Simulation summary

Q: What does r2SCAN give for trigonal Ni2CuAl3 (P3m1)?
A: The density is 5.675 g/cm³, the mean nearest-neighbor separation is 2.454 Å, the length of lattice vector a is 2.715 Å, the cell length c is 12.00 Å and the average distance from the Cu site to its 12 nearest neighbors is 2.632 Å.